Simulation summary

## film of AlInN2(010) [wurtzite (10-10)] on Cr2O3(01-12)
r2SCAN+rVV10 with HSE06 band edges results
valence band offset ΔEv (positive if lower in Cr2O3): 0.251 eV
conduction band offset ΔEc (positive if lower in Cr2O3): -1.78 eV

## film of SrTa2O6(100) on ZrSe3(001)
r2SCAN+rVV10 with HSE06 band edges results
valence band offset ΔEv (positive if lower in ZrSe3): -1.80 eV
conduction band offset ΔEc (positive if lower in ZrSe3): 2.05 eV

## film of MnSe(100) on GaAs(100)
r2SCAN+rVV10 with HSE06 band edges results
valence band offset ΔEv (positive if lower in GaAs): -0.525 eV
conduction band offset ΔEc (positive if lower in GaAs): 0.366 eV

## film of Bi2Al4O9(010) on Si(110)
r2SCAN+rVV10 with HSE06 band edges results
valence band offset ΔEv (positive if lower in Si): -2.86 eV
conduction band offset ΔEc (positive if lower in Si): -0.117 eV

## film of MgBr2(0001) on LaNbO4(22-1)
r2SCAN+rVV10 with HSE06 band edges results
valence band offset ΔEv (positive if lower in LaNbO4): 0.314 eV
conduction band offset ΔEc (positive if lower in LaNbO4): 0.513 eV

## film of Bi2MoO6(110) on GaAs(100), lattice match 2
r2SCAN+rVV10 with HSE06 band edges results
valence band offset ΔEv (positive if lower in GaAs): -2.85 eV
conduction band offset ΔEc (positive if lower in GaAs): -1.11 eV

## film of AlAs(110) on LaScO3(100)
r2SCAN+rVV10 with HSE06 band edges results
valence band offset ΔEv (positive if lower in LaScO3): 3.01 eV
conduction band offset ΔEc (positive if lower in LaScO3): -0.845 eV

## film of BaBiO3(20-1) on HfS2(0001)
r2SCAN+rVV10 with HSE06 band edges results
valence band offset ΔEv (positive if lower in HfS2): 1.40 eV
conduction band offset ΔEc (positive if lower in HfS2): 0.141 eV

## film of YN(100) on MgSb2O6(001)
r2SCAN+rVV10 with HSE06 band edges results
valence band offset ΔEv (positive if lower in MgSb2O6): 1.96 eV
conduction band offset ΔEc (positive if lower in MgSb2O6): -0.249 eV

## film of GaP(110) on MgSiN2(010)
r2SCAN+rVV10 with HSE06 band edges results
valence band offset ΔEv (positive if lower in MgSiN2): 1.70 eV
conduction band offset ΔEc (positive if lower in MgSiN2): -1.68 eV

## I-42d CuGaS2(110) on Fd-3m La2Zr2O7(110)
r2SCAN+rVV10 with HSE06 band edges results
valence band offset ΔEv (positive if lower in La2Zr2O7): 2.16 eV
conduction band offset ΔEc (positive if lower in La2Zr2O7): -1.21 eV

## film of BeSe(110) on ZnO(11-20)
r2SCAN+rVV10 with HSE06 band edges results
valence band offset ΔEv (positive if lower in ZnO): 1.60 eV
conduction band offset ΔEc (positive if lower in ZnO): 2.42 eV

## film of LaAsTe(001) on Si(100)
r2SCAN+rVV10 with HSE06 band edges results
valence band offset ΔEv (positive if lower in Si): 0.0578 eV
conduction band offset ΔEc (positive if lower in Si): -0.603 eV

## film of RbHoS2(10-14) on PbS(110)
r2SCAN+rVV10 with HSE06 band edges results
remark: 4f levels left out
valence band offset ΔEv (positive if lower in PbS): -1.27 eV
conduction band offset ΔEc (positive if lower in PbS): 1.44 eV

## film of BaMg2Bi2(10-11) on CuGaS2(101)
r2SCAN+rVV10 with HSE06 band edges results
valence band offset ΔEv (positive if lower in CuGaS2): 1.60 eV
conduction band offset ΔEc (positive if lower in CuGaS2): -0.00958 eV

## P-31m CdAs2O6(10-12) on Fm-3m Rb2TeCl6(100), fit 2
r2SCAN+rVV10 with HSE06 band edges results
valence band offset ΔEv (positive if lower in Rb2TeCl6): -2.73 eV
conduction band offset ΔEc (positive if lower in Rb2TeCl6): -1.59 eV

## film of TlBiTe2(10-14) on MgB4(101)
r2SCAN+rVV10 with HSE06 band edges results
valence band offset ΔEv (positive if lower in MgB4): -1.12 eV
conduction band offset ΔEc (positive if lower in MgB4): -1.60 eV

## film of CaZn2As2(0001) on Ge(111)
r2SCAN+rVV10 with HSE06 band edges results
valence band offset ΔEv (positive if lower in Ge): -0.184 eV
conduction band offset ΔEc (positive if lower in Ge): 0.359 eV

## P-3m1 BaMg2Sb2(0001) on R-3m YOF(0001)
r2SCAN+rVV10 with HSE06 band edges results
valence band offset ΔEv (positive if lower in YOF): 4.30 eV
conduction band offset ΔEc (positive if lower in YOF): -1.20 eV

## film of XeF3(010) on Te2SO7(010)
r2SCAN+rVV10 with HSE06 band edges results
valence band offset ΔEv (positive if lower in Te2SO7): -0.145 eV
conduction band offset ΔEc (positive if lower in Te2SO7): -0.739 eV

## film of Cu2CdGeTe4(001) on InP(100), lattice match 2
r2SCAN+rVV10 with HSE06 band edges results
valence band offset ΔEv (positive if lower in InP): -0.0738 eV
conduction band offset ΔEc (positive if lower in InP): -0.931 eV

## film of InP(110) on tetragonal BaTiO3(100)
r2SCAN+rVV10 with HSE06 band edges results
valence band offset ΔEv (positive if lower in BaTiO3): 1.97 eV
conduction band offset ΔEc (positive if lower in BaTiO3): 0.0721 eV

## film of BaCl2(001) on SrTiO3(100)
r2SCAN+rVV10 with HSE06 band edges results
valence band offset ΔEv (positive if lower in SrTiO3): -0.365 eV
conduction band offset ΔEc (positive if lower in SrTiO3): 2.55 eV

## film of Cu2ZnSnSe4(100) on tetragonal PbTiO3(100)
r2SCAN+rVV10 with HSE06 band edges results
valence band offset ΔEv (positive if lower in PbTiO3): 0.184 eV
conduction band offset ΔEc (positive if lower in PbTiO3): -1.91 eV